{"compound": "the reaction SiH2I2* → SiH2I* + I* on Si-terminated tetragonal MoSi2(112) precovered with 4.0 N(CH3)2 per nm²", "system": "1.24 nm² cell", "method": "rev-vdW-DF2", "remark": "the barrier may be too high, as the path starts above the reactants' lowest state; the surface itself rearranges; the layer rearranges into a higher form than its reference, and a lower one may exist; DFT didn't follow the whole path", "Si-I bond length in the transition state (breaking bond) [Å]": 2.60, "imaginary frequency of the transition state (magnitude, rigid slab) [1/cm]": 180, "net QTAIM charge on the adsorbate in the transition state [e]": -0.53, "ZPE correction to E_a,fwd [eV]": -0.09}
{"compound": "SiI₂N(CH₃)₂(ads) → SiIN(CH₃)₂(ads) + I(ads) on Si-terminated Mo₅Si₃(110)", "method": "rev-vdW-DF2", "Si-I bond length in the transition state (breaking bond) [Å]": 3.03, "imaginary frequency of the transition state (magnitude, rigid slab) [1/cm]": 44, "net QTAIM charge on the adsorbate in the transition state [e]": -0.34, "ZPE correction to E_a,fwd [eV]": -0.02}
{"compound": "dissociation of SiI₂OCH₃* into SiIOCH₃* and I* on the Si-terminated HfSi(210) surface (lattice parameters b < c < a)", "method": "rev-vdW-DF2", "Si-I bond length in the transition state (breaking bond) [Å]": 3.52, "imaginary frequency of the transition state (magnitude, rigid slab) [1/cm]": 38, "net QTAIM charge on the adsorbate in the transition state [e]": -0.79, "ZPE correction to E_a,fwd [eV]": -0.02}